Calculated properties

[r²SCAN+U] Li8Mn5O10 [P1, triclinic]: average volume per atom = 9.7 Å3/atom
[DFT-r2SCAN] Mn2FeGa3 [P4/mmm]: average volume per atom = 13.7 Å3/atom
[DFT-HSE06] lithium hexafluoroplumbate(IV) [P-31m, trigonal]: calculated VBM–CBM gap = 5.39 eV
[DFT-r2SCAN] (11-20) Mg2RhCu3 surface [R-3m, rhombohedral]: surface energy γ = 1.56 J m⁻²
[DFT-r2SCAN] MgGaAlS4 [I-4, tetragonal]: formation energy = -1.23 eV atom⁻¹
[DFT-r2SCAN] NaC6H3O4N2·2H2O [P-1, triclinic]: modulus of rigidity (G) = 10 GPa, Young's modulus of elasticity = 25 GPa
[DFT-r2SCAN] LiGdZn2Ge2 [P6_3/mmc, hexagonal]: average volume per atom = 17.9 Å3/atom
[DFT-r2SCAN] half-Heusler ScPdSb: theoretical density = 7.12 g/cm^3, decomposition energy (negative if stable) = -202 meV/atom, cohesion energy = 4.70 eV atom⁻¹
[DFT-r2SCAN] Ti4Os5Al [P4/mmm, tetragonal]: total magnetic moment per atom = 0.00 μ_B/atom
[r²SCAN+rVV10] Al2SeS2 [Cc, monoclinic]: calculated VBM–CBM gap = 3.34 eV
[DFT-r2SCAN] Li3Zn2SbO6 [C2/m]: B_0 = 115 GPa
[the RPA on the bulk modulus (on r²SCAN's orbitals)] TaSiAs [P4/nmm, tetragonal]: RPA bulk modulus = 172 GPa
[DFT-r2SCAN] (110) Ti3Se4 surface [Cmm2, orthorhombic] (remark: perhaps lowered by a distortion): surface energy γ = 0.56 J m⁻²
[r²SCAN+rVV10] ordered AgIn0.5Al0.5Te2 [I-4, tetragonal]: theoretical density = 5.66 g/cm^3, decomposition energy (negative if stable) = 0 meV/atom, cohesion energy = 3.20 eV atom⁻¹
[r²SCAN+U] MgMnF5 [P-1, triclinic]: average volume per atom = 12.4 Å3/atom
[DFT-r2SCAN] ScGa3S6 [R3]: formation energy = -0.98 eV atom⁻¹
[rev-vdW-DF2] Sb8Se3 [R-3m]: theoretical density = 6.22 g/cm^3, decomposition energy (negative if stable) = 7 meV/atom, Fermi-level density of states = 0.07 per eV per atom
[DFT-r2SCAN] ZnZr6N3 [P2_1/m, monoclinic]: total magnetic moment per atom = 0.00 μ_B/atom
[DFT-r2SCAN] Ti4Ni4Si7 [I4/mmm]: formation energy = -0.72 eV atom⁻¹
[DFT-r2SCAN] (101) BaSiP2 surface [I-42d, tetragonal]: surface energy γ = 0.74 J m⁻²
[a photovoltaic cell's simulation (drift-diffusion, with HSE06's gap and AMSET on r²SCAN's bands)] AsS5Br [P1, triclinic]: η_PV (405 nm laser illumination) = 0.00 %
[DFT-r2SCAN] (10-11) TiVGeC surface [P-3m1, trigonal]: surface energy γ = 2.10 J m⁻²
[DFT-HSE06] LiMgH3 [R3c, rhombohedral]: calculated VBM–CBM gap = 5.14 eV
[r²SCAN+U] SrMn4O8 [C2/m, monoclinic]: B_0 = 83 GPa